| Crystal | System | Functional | Remark | Result |
|---|---|---|---|---|
| Ge dangling bond back-bonded to three Ge atoms near the HfO2/Ge(001) interface | 0.7 Å into the Ge from interface 2, the lower (001) face of Ge against HfO2, total charge 0, reaction: Ge• + HF → Ge-F + H | HSE06 hybrid DFT | one path at one site in one model; the released atom ends up bonded, not free; an end point may not be fully relaxed; not checked against measurements | energy of the initial state relative to the neutral dangling bond alone and HF in the gas -0.58 eV; energy of the transition state relative to the neutral dangling bond alone and HF in the gas -0.49 eV |
| Si dangling bond (O_3≡Si•) near the interface of nitrided SiO2 on Si-strained Si0.75Ge0.25(110) | 6.1 Å into the amorphous SiO2 from interface 1, total charge 0, reaction: Si• + HF → Si-F + H | HSE06 hybrid DFT | one path at one site in one model; the released atom ends up bonded, not free; the reactants have a lower arrangement; not checked against measurements | energy of the initial state relative to the neutral dangling bond alone and HF in the gas -0.15 eV |